Calculated properties

H2 adsorbed on Ru(0001) precovered with 1.9 PhEt per nm² (1.59 nm² cell, PhEt: ethylbenzene) was studied in rev-vdW-DF2 (remark: this method missed its lab check on clean surfaces; an adsorbed state may be short-lived; it may split as it lands; the clean surface's cell may differ in width), where its change in adsorption energy from the clean surface (positive if weaker) equals 0.11 eV.
Mo(N(CH3)2)4 adsorbed on Mo(110) precovered with 3.4 N(CH3)2 per nm² (1.75 nm² cell) was studied in optB88-vdW//rev-vdW-DF2 (remark: the same calculation in rev-vdW-DF2 missed its lab check on clean surfaces; an adsorbed state may be short-lived), where its change in adsorption energy from the clean surface (positive if weaker) equals 3.06 eV.
NiCp adsorbed on Al/Ni-terminated NiAl(110) precovered with 0.6 Ni(Cp) per nm² (A = 1.64 nm²) was studied in optB88-vdW//rev-vdW-DF2 (remark: the same calculation in rev-vdW-DF2 missed its lab check on clean surfaces; the clean surface's cell may differ in width), where its change in adsorption energy from the clean surface (positive if weaker) equals 0.05 eV.
Within optB88-vdW//rev-vdW-DF2, Al(CH3)3 adsorbed on Al-terminated θ-CuAl2(001) precovered with 2.2 hfac per nm² (1.83 nm² cell, hfac: hexafluoroacetylacetonate) (remark: the same calculation in rev-vdW-DF2 missed its lab check on clean surfaces; the layer rearranges into a lower form than its reference; the search may have missed a lower arrangement of the layer; the clean surface's cell may differ in width; it binds differently on the clean surface) is found to have a change in adsorption energy from the clean surface (positive if weaker) of 0.26 eV.
H₂ on Ir(111) in the presence of preadsorbed EtCp (1.2 ligands/nm²) (A = 1.61 nm²) was studied in RPBE//rev-vdW-DF2 (remark: the same calculation in rev-vdW-DF2 missed its lab check on clean surfaces; the clean surface's cell may differ in width), where its change in adsorption energy from the clean surface (positive if weaker) equals -0.01 eV.
Within r²SCAN+rVV10//rev-vdW-DF2, H2 adsorbed on Rh(111) precovered with 6.0 I per nm² (1.01 nm² cell) (remark: the same calculation in rev-vdW-DF2 missed its lab check on clean surfaces; it may split as it lands; the slab's lower magnetic state isn't used) is found to have a change in adsorption energy from the clean surface (positive if weaker) of 0.20 eV.